formula  symmetry  theory  remark  energy of mixing from IrGa and IrAl in the Pm-3m structure [meV/atom]
Ir2AlGa  P4/mmm  LDA  doubtful: the cell and its end members may not have kept one structure  10.55